bare TiN(100) slab, reaction [C4H10O3P]* + Mo(CO)6 → [C4H10O3P]Mo(CO)5* + CO at a full inhibitor layer of butylphosphonic acid (bound by BuPO3H2 → PC4H10O3* + ½ H2; 5.6 per nm²), at a gas pressure of 10 Pa, in a 1.78 nm² simulation cell / transition-state theory on rev-vdW-DF2//r²SCAN+rVV10 (remark: not checked against measurements; from a constrained structure, not a true saddle; with estimated vibrations) / Arrhenius activation energy at 250 °C, relative to the adsorbed state 7.57 eV / log10 of the rate constant from the adsorbed state in s⁻¹ at 250 °C -62.3 / log10 of the reaction probability per surface collision at 250 °C -77.5
amorphous HfO2 with 6.7 OH per nm², reaction [C4H9S]* + HfCp(OMe)3 → OMe* + [C4H9S]Hf(C5H5)(OMe)2 (HfCp(OMe)3 = (cyclopentadienyl)trimethoxohafnium) at a full inhibitor layer of butanethiol (bound by BuSH + OH* → C4H9S* + H2O; 3.3 per nm²), 1.19 nm² cell, gas at 10 Pa / transition-state theory on HSE06-D3(BJ)//r²SCAN+rVV10 (remark: not checked against measurements; from a constrained structure, not a true saddle; one patch of a glass that a learned potential made; with estimated vibrations) / Arrhenius activation energy at 250 °C, relative to the adsorbed state 0.33 eV / log10 of the rate constant from the adsorbed state in s⁻¹ at 250 °C 4.1 / log10 of the reaction probability per surface collision at 250 °C -7.9
amorphous Ta₂O₅ with 4.7 OH/nm², reaction [C4H10O3P]* + Ru(tmm)(CO)3 → [C4H10O3P]Ru(tmm)(CO)2* + CO (Ru(tmm)(CO)3 = tricarbonyl(trimethylenemethane)ruthenium) at a full inhibitor layer of butylphosphonic acid (bound by BuPO3H2 + OH* → PC4H10O3* + H2O; 4.7 per nm²), at a gas pressure of 10 Pa, in a 1.27 nm² simulation cell / transition-state theory on r²SCAN+rVV10 (remark: not checked against measurements; a higher saddle may lie on the way; from a constrained structure, not a true saddle; one patch of a glass that a learned potential made; the slab has a lower form; with estimated vibrations) / Arrhenius activation energy at 250 °C, relative to the adsorbed state 2.78 eV / log10 of the rate constant from the adsorbed state in s⁻¹ at 250 °C -14.0 / log10 of the backward rate constant (s⁻¹) at 250 °C 10.4 / log10 of the reaction probability per surface collision at 250 °C -27.4
clean Cu(111), reaction [C4H9S]* + Cu(hfac)2 → hfac* + [C4H9S]Cu(hfac)* (Cu(hfac)2 = bis(hexafluoroacetylacetonato)copper) at a full inhibitor layer of butanethiol (bound by BuSH → C4H9S* + ½ H2; 6.1 per nm²), at a gas pressure of 10 Pa, in a 1.48 nm² simulation cell / transition-state theory on rev-vdW-DF2//r²SCAN+rVV10 (remark: not checked against measurements; a higher saddle may lie on the way; a surface atom is drawn up, over an unknown barrier; an inhibitor lifts off the surface, over an unknown barrier; from a constrained structure, not a true saddle; includes a rearrangement of the surface; the top may be a constrained point on the way into the layer; with estimated vibrations) / Arrhenius activation energy at 250 °C, relative to the adsorbed state 2.32 eV / log10 of the rate constant from the adsorbed state in s⁻¹ at 250 °C -8.3 / log10 of forward reaction events per site per second at 250 °C, disregarding the reverse reaction -13.8
amorphous Al2O3 with 7.2 OH per nm², reaction O-H* + InCp → O-In* + CpH (InCp = (cyclopentadienyl)indium) at a full inhibitor layer of (dimethylamino)trimethylsilane (bound by SiMe3(NMe2) + H* → SiC3H9* + C2H7N; 2.7 per nm²), 1.11 nm² cell, gas at 10 Pa / transition-state theory on HSE06-D3(BJ)//r²SCAN+rVV10 (remark: not checked against measurements; one patch of a glass that a learned potential made; the slab has a lower form; with estimated vibrations) / Arrhenius activation energy at 250 °C, relative to the adsorbed state 0.86 eV / log10 of the rate constant from the adsorbed state in s⁻¹ at 250 °C 4.2 / log10 of the backward rate constant (s⁻¹) at 250 °C 3.0 / log10[k_des(product) (s⁻¹)] at 250 °C 12.7 / log10 of the reaction probability per surface collision at 250 °C -6.7
α-cristobalite SiO2(101) with 4.9 single silanols per nm², reaction O-H* + Hf(MeCp)2Me(OMe) → O-Hf(MeCp)2Me* + MeOH (Hf(MeCp)2Me(OMe) = methoxo(methyl)bis(methylcyclopentadienyl)hafnium), 1.63 nm² cell, gas at 10 Pa / transition-state theory on optB88-vdW//r²SCAN+rVV10 (remark: r2SCAN+rVV10 missed its lab check on sticking probabilities) / Arrhenius activation energy at 250 °C, relative to the adsorbed state 0.28 eV / log10 of the rate constant from the adsorbed state in s⁻¹ at 250 °C 8.1 / log10 of the backward rate constant (s⁻¹) at 250 °C 4.5 / log10 of the reaction probability per surface collision at 250 °C -0.2
hydroxylated (0001) surface of wurtzite ZnO with 5.6 bridging OH groups per nm², reaction Ru(tmm)(CO)3 → RuC7H6O3* (in which the surface's O-H bond parts; Ru(tmm)(CO)3 = tricarbonyl(trimethylenemethane)ruthenium) at a full inhibitor layer of (dimethylamino)trimethylsilane (bound by SiMe3(NMe2) + H* → SiC3H9* + C2H7N; 2.8 per nm²), less one molecule per cell,, at a gas pressure of 10 Pa, in a 1.44 nm² simulation cell / transition-state theory on rev-vdW-DF2//r²SCAN+rVV10 (remark: not checked against measurements; the polar slab has an unscreened field; with estimated vibrations) / Arrhenius activation energy at 250 °C, relative to the adsorbed state 0.64 eV / log10 of the rate constant from the adsorbed state in s⁻¹ at 250 °C 5.8 / log10 of forward reaction events per site per second at 250 °C, disregarding the reverse reaction -2.3
wurtzite-structure (B4) CoO(0001) with 5.7 bridging OH per nm², standing in for the native oxide of cobalt, reaction C4H12NOSi* + H2 → C4H13NOSi + H* at a full inhibitor layer of bis(dimethylamino)dimethylsilane (bound by SiMe2(NMe2)2 + H* → SiC4H12N* + C2H7N; 2.8 per nm²), at a gas pressure of 10 Pa, in a 1.40 nm² simulation cell / transition-state theory on optB88-vdW//r²SCAN+rVV10 (remark: r2SCAN+rVV10 missed its lab check on layers' densities and losses; this method nearly closes the oxide's gap) / Arrhenius activation energy at 250 °C, relative to the adsorbed state 0.66 eV / log10 of the rate constant from the adsorbed state in s⁻¹ at 250 °C 3.0 / log10 of the backward rate constant (s⁻¹) at 250 °C 12.5 / Ea,des of the gaseous product at 250 °C (Arrhenius) 0.80 eV / log10[k_des(product) (s⁻¹)] at 250 °C 12.3 / log10 of the reaction probability per surface collision at 250 °C -9.1
bare Ru(0001), reaction CoCp2 → C10H9Co* + H* (by C-H scission; CoCp2 = bis(cyclopentadienyl)cobalt) at a full inhibitor layer of aniline (bound by aniline → C6H6N* + ½ H2; 1.9 per nm²), 1.57 nm² cell, gas at 10 Pa / transition-state theory on r²SCAN+rVV10 (remark: not checked against measurements; with estimated vibrations) / Arrhenius activation energy at 250 °C, relative to the adsorbed state 0.06 eV / log10 of the prefactor of the reaction from the adsorbed state in s⁻¹ at 250 °C 11.7 / log10 of the rate constant from the adsorbed state in s⁻¹ at 250 °C 11.2 / log10 of the backward rate constant (s⁻¹) at 250 °C 5.4 / log10 of the reaction probability per surface collision at 250 °C 0.0
amorphous MoO₃ surface bearing 4.1 OH groups per square nanometer, a model of the native oxide on Mo metal, reaction Ru(EtCp)2 → C14H17Ru* + H* (by C-H scission; Ru(EtCp)2 = bis(ethylcyclopentadienyl)ruthenium) at a full inhibitor layer of ethanol (bound by EtOH + OH* → C2H5O* + H2O; 3.4 per nm²), less one molecule per cell,, at a gas pressure of 10 Pa, in a 1.46 nm² simulation cell / transition-state theory on optB88-vdW//r²SCAN+rVV10 (remark: not checked against measurements; from a constrained structure, not a true saddle; its electronic state is in doubt; one patch of a glass that a learned potential made; the adsorbed precursor is ionized, so this holds only at about one per cell; with estimated vibrations) / Arrhenius activation energy at 250 °C, relative to the adsorbed state 1.40 eV / log10 of the rate constant from the adsorbed state in s⁻¹ at 250 °C 0.1 / log10 of forward reaction events per site per second at 250 °C, disregarding the reverse reaction -2.3
bare W(110), reaction HfCl4 → HfCl3* + Cl* at a full inhibitor layer of (dimethylamino)dimethyl(3,3,3-trifluoropropyl)silane (bound by SiMe2(C2H4CF3)(NMe2) → SiC6H13NF3* + CH3*; 1.3 per nm²), 1.48 nm² cell, gas at 10 Pa / transition-state theory on rev-vdW-DF2//r²SCAN+rVV10 (remark: not checked against measurements; the inhibitors move aside, over an unknown barrier; with estimated vibrations) / Arrhenius activation energy at 250 °C, relative to the adsorbed state 0.15 eV / log10 of the rate constant from the adsorbed state in s⁻¹ at 250 °C 11.7 / log10 of the backward rate constant (s⁻¹) at 250 °C 11.4 / log10 of forward reaction events per site per second at 250 °C, disregarding the reverse reaction 4.1
amorphous WO₃ with 4.1 × 10¹⁴ OH/cm² (model of W native oxide), reaction C4H10O3P* + H2 → BuPO3H2 + H* at a full inhibitor layer of butylphosphonic acid (bound by BuPO3H2 + OH* → PC4H10O3* + H2O; 1.4 per nm²), at a gas pressure of 10 Pa, in a 1.46 nm² simulation cell / transition-state theory on r²SCAN+rVV10 (remark: this method missed its lab check on layers' densities and losses; a lower path may exist; one patch of a glass that a learned potential made) / Arrhenius activation energy at 250 °C, relative to the adsorbed state 2.18 eV / log10 of the prefactor of the reaction from the adsorbed state in s⁻¹ at 250 °C 10.5 / log10 of the rate constant from the adsorbed state in s⁻¹ at 250 °C -10.5 / log10 of the backward rate constant (s⁻¹) at 250 °C 5.9 / log10 of the reaction probability per surface collision at 250 °C -23.8
OH- and H-passivated Si(100)-(2×1) with one of each on every dimer and the OH groups lined up on a single side of the row, reaction Si-H* + MoCl5 → Si-Cl* + MoHCl4 at a full inhibitor layer of (dimethylamino)trimethylsilane (bound by SiMe3(NMe2) + H* → SiC3H9* + C2H7N; 3.4 per nm²), less one molecule per cell,, at a gas pressure of 10 Pa, in a 1.18 nm² simulation cell / transition-state theory on r²SCAN+rVV10 (remark: not checked against measurements; an electron may have moved between the precursor and the surface; an unconfirmed saddle; with estimated vibrations) / Arrhenius activation energy at 400 °C, relative to the adsorbed state 1.45 eV / log10 of the prefactor of the reaction from the adsorbed state in s⁻¹ at 400 °C 12.3 / log10 of the rate constant from the adsorbed state in s⁻¹ at 400 °C 1.5
amorphous Si₃N₄ functionalized with fluorine at 4.3 atoms/nm² and NH at 4.3 groups/nm², reaction Ru(dmbd)(CO)3 → Ru(dmbd)(CO)2* + CO (Ru(dmbd)(CO)3 = tricarbonyl(2,3-dimethylbutadiene)ruthenium), at a gas pressure of 10 Pa, in a 1.16 nm² simulation cell / transition-state theory on rev-vdW-DF2//r²SCAN+rVV10 (remark: this method missed its lab check on sticking probabilities; a higher saddle may lie on the way; an unconfirmed saddle; an upper limit; its edge-sharing tetrahedra may be unusually reactive; one patch of a glass that a learned potential made; the slab has a lower form) / Arrhenius activation energy at 250 °C, relative to the adsorbed state 1.76 eV / log10 of the rate constant from the adsorbed state in s⁻¹ at 250 °C -3.5 / log10 of the reaction probability per surface collision at 250 °C -15.9